At the HSE06 level, monoclinic Ag<sub>3</sub>P<sub>11</sub> (Cm) (at 1.5 GPa) shows a lattice constant a of 12.93 Å, a lattice constant b of 7.534 Å, a lattice constant c of 6.590 Å, a density of 3.922 g/cm³, a mean distance to the nearest neighbour of 2.239 Å and a shortest distance from Ag to its first shell of neighbours of 2.470 Å. In the lab, Ag3P11 (monoclinic, Cm) at ambient pressure shows a density of 3.88 g/cm³ (X-ray density, X-ray diffraction).

At the r2SCAN level, orthorhombic MgHf<sub>4</sub>TiNi<sub>6</sub> (Imm2) (ε<sub>biax</sub> = +1% in the (001) plane) shows a lattice constant a of 4.417 Å, a lattice constant b of 6.340 Å, a lattice constant c of 13.10 Å, a density of 10.31 g/cm³, a mean distance to the nearest neighbour of 2.591 Å and a shortest distance from Ni to its first shell of neighbours of 2.512 Å.